Computed values

Compound; Symmetry; System; Functional; Remark; Result
reaction PF3(g) + e⁻ → PF2⁻(g) + F(g); -; -; PBE0-D3(BJ)//ωB97X-D3(BJ); not checked against measurements; thermochemical threshold E_th(0 K) 4.79 eV
tetragonal-phase Hf0.5Zr0.5O2 with space group P42/nmc; -; on a (011) polar-phase template at +1% epitaxial strain, in its own energetically favored orientation, one Hf16Zr16O64 quasirandom configuration; PBEsol; not checked against measurements; calculated bandgap 4.32 eV
NiSi2 (nickel disilicide); Fm-3m, #225; Pt on the Ni site; r2SCAN; the real crystal may never be dilute in its defects; "point-defect relaxation volume from a 192-site supercell calculation 10.0 Å³; separation between the defect atom and its nearest Si neighbour 2.45 angstrom; Bader charge on the Pt point-defect atom -2.29 e"
amorphous In-Ga-Zn oxide (In:Ga:Zn = 1:4:1); -; "O atom (bonded to 1 In and 2 Ga; 3.29 Å from the defect) at an O vacancy holding one H (charge -1; as H on metal; the missing O was bonded to 1 In and 2 Ga; nearest metals Ga at 1.7 Å, In at 1.8 Å, Ga at 2.3 Å, Ga at 3.2 Å and Ga at 3.3 Å)"; LAK on r2SCAN geometries; "such values missed their lab check; a learned potential made the glass; metals trap two of the electrons, and in HSE06 such forms are almost never as stable as charge +1"; ¹⁷O quadrupole coupling constant (C_Q) 4.58 MHz
gaseous SnMe2Cl2; -; name: dichlorodimethyltin; ωB97M-V//ωB97X-D3(BJ); not checked against measurements; "IE_v 10.48 eV; IP_ad 9.78 eV; electron affinity E(optimized neutral) − E(optimized anion) 1.14 eV; vertical detachment energy (VDE) of the anion 2.87 eV"
isolated neutral Ti–Fe diatomic system; -; classical trajectories on the repulsive branch of the lowest potential curve found, Ti impinging on stationary Fe, laboratory impact energy; scalar-relativistic r2SCAN; not checked against measurements; "nuclear stopping cross-section ε_n at an incident energy of 186 eV 256 eV Å²; nuclear stopping cross-section ε_n at an incident energy of 557 eV 488 eV Å²; nuclear stopping cross-section ε_n at an incident energy of 1857 eV 912 eV Å²; nuclear stopping cross-section ε_n at an incident energy of 5571 eV 1380 eV Å²"
polar orthorhombic (Pca21) ZrO2 with Nb on 3.12% of the cation sites and N on 1.56% of the anion sites; -; stress-free, one quasi-random Zr31NbO63N cell; HSE06; -; "direction-averaged clamped-strain static permittivity 25.5; low-frequency dielectric constant along [100], the long axis, at constant strain 21.0; low-frequency dielectric constant along [010], clamped cell 27.5; static k value along the polar c axis at fixed strain 27.8"
bare Cu(111) surface; -; "reaction [C5H7O2]* + Hf(NEtMe)4 → NEtMe* + [C5H7O2]Hf(NEtMe)3* (Hf(NEtMe)4 = tetrakis(ethylmethylamido)hafnium) at a full inhibitor layer of acetylacetone (enol) (bound by Hacac → C5H7O2* + ½ H2; 2.7 per nm²), 1.48 nm² surface unit cell"; r2SCAN+rVV10; not checked against measurements; energy of the adsorbed products relative to the separated reactants -0.59 eV
a-SiO2 with OH:Si = 1:6 (Si36O75H6 cell); -; reaction Si-OH + HCl → Si-Cl + H2O of one molecule with one Si-OH bond, one site selected for a low-lying product, d(Si–O) = 1.62 Å, ∠Si–O–H = 124°, attacked Si with 4 O neighbors, leaving O with 1 H and 1 Si; rev-vdW-DF2 on r2SCAN+rVV10 geometries; "not checked against measurements; the glass is a bond-switching model"; energy of the pre-reaction complex relative to the gas-phase molecule and the bare glass -0.15 eV
amorphous Al2O3 with 7.2 OH/nm²; -; reaction Hf(NEtMe)4 → Hf(NEtMe)3* + NEtMe* (Hf(NEtMe)4 = tetrakis(ethylmethylamido)hafnium), 2.22 nm² surface unit cell; r2SCAN+rVV10; "this method missed its lab check on barriers; one patch of a glass that a learned potential made; the slab has a lower form"; energy of the transition state with respect to the separated reactants -0.67 eV
cyclo-CH(CH3)CH2CH2CH2CH2 adsorption structure on Rh(111); -; -; rev-vdW-DF2; -; "minimum bond length from adsorbed-species hydrogen to surface rhodium 2.00 angstrom; d_max(C-C) within the adsorbate 1.55 angstrom; C–H bond length in the adsorbate 1.14 angstrom"
reaction SiHOCH(CH2N(CH3)2)(CH3)* → dmap* + SiH* on Ni/Si-terminated NiSi(010) (axes b < a < c); -; dmap: 1-dimethylamino-2-propoxide; r2SCAN+rVV10//rev-vdW-DF2; not checked against measurements; reaction energy for separately adsorbed reactants and products -0.50 eV